- thermal NiAl ALD on NiAl(100) with Al termination (first precursor Ni(CH2CHCH2)2, second precursor Al(CH3CH(CH2)CH3)3), doses: 10 Pa for 2 s then 100 Pa for 10 s, with 5 s purges: a mean-field microkinetic model on optB88-vdW//rev-vdW-DF2 (worse than guessing on published processes) (remark: this model missed its lab check; growth from the precursor alone may be false; the model has no sink for the precursor's carbon, so any that stays limits growth; no growth of NiAl, with solid C favoured; that may be false, as this functional puts deposition too far uphill; the co-reactant alone keeps depositing its own metal) net Al gain per ALD cycle at a substrate temperature of 100 °C 0.00 atoms/nm², net Ni gain per ALD cycle at a substrate temperature of 100 °C 0.00 atoms/nm², net Al gain per ALD cycle at a substrate temperature of 200 °C 0.00 atoms/nm², net Ni gain per ALD cycle at a substrate temperature of 200 °C 0.00 atoms/nm², net Al gain per ALD cycle at a substrate temperature of 300 °C 0.0080 atoms/nm², net Ni gain per ALD cycle at a substrate temperature of 300 °C 0.00 atoms/nm²